porous methylated silica glass (SiCOH) containing two CH3 groups per three Si (modeled by Si27C18O45H54), reaction Si-CH3 + H2O → Si-OH + CH4 of one molecule with one Si-CH3 bond, one site picked for a low-lying TS, d(Si–C) = 1.84 Å, attacked Si bound to 3 O + 1 C, leaving C to 3 H + 1 Si, ∠Si–C–X = 110°, 111°, 111° by rev-vdW-DF2 on r2SCAN+rVV10 geometries (remark: barely checked against measurements; the glass is a bond-switching model; probably about 0.2 eV too low, to judge by coupled cluster on molecules; includes a lasting rearrangement of the glass) => transition-state energy (relative to the free gas and the empty glass) 1.56 eV
oxygen vacancy near the a-Al2O3/a-InGaZn4O7 interface, 5.2 Å deep in the a-Al2O3 layer measured from interface 1, bonded to 3 Al by HSE06 (remark: one site in one model) => net spin moment (charge state +2) 0.00 μB, shortest distance across the vacancy, Al-Al (charge state +2) 3.04 Å
the gas-phase dissociative electron attachment e⁻ + MoO2Cl(NH2) → MoOCl(NH2)⁻ + O by ωB97M-V//ωB97X-D3(BJ) (remark: not checked against measurements; unsure, as CCSD(T) disagrees) => thermochemical threshold energy at 0 K 4.60 eV
gallium zinc oxide (amorphous, 5 Ga per 1 Zn), Ga atom (neighbours O at 1.81, 1.86, 1.90, 1.91 and 2.10 Å; nearest metal Ga at 2.90 Å), quenched structure 2, no defects by r2SCAN ΔSCF (remark: not checked against measurements; a learned potential made the glass) => core-level Ga 2p binding-energy shift (relative to its element's mean in the defect-free film) -0.03 eV
elementary step CH3CHCO* + O* → CH2CHCO* + OH* on Co(0001) by harmonic transition-state theory on RPBE//rev-vdW-DF2 => log10 of the forward rate constant in s⁻¹ (200 °C, per site at unit coverages) -1.9, log10 of the forward rate constant in s⁻¹ (300 °C, per site at unit coverages) 0.6, log10 of the forward rate constant in s⁻¹ (400 °C, per site at unit coverages) 2.5, log10 of the backward rate constant in s⁻¹ (300 °C, per site at unit coverages) 3.1
planar-constrained hexagonal h-ZnO with 8.33% of the cations replaced by Mg, no applied stress, one SQS realization with cell contents Zn44Mg4O48 by r2SCAN+rVV10 (remark: not checked against measurements) => lattice constant a 3.419 Å, lattice constant c 4.419 Å
4H-SiC (P63mc), interstitial C next to interstitial H, 4H polytype, charge -1, C1 symmetry by r²SCAN (remark: further local modes may be missing) => bond length C-H (at the defect) 1.087 Å, net spin moment 0 μB
Ir substituted at the Zr position in non-crystalline ZrB2, mean across local environments, one per site by PBEsol on r2SCAN geometries (remark: not checked against measurements; a learned potential made the glass) => substitution energy (against bulk Ir and bulk Zr) 1.57 eV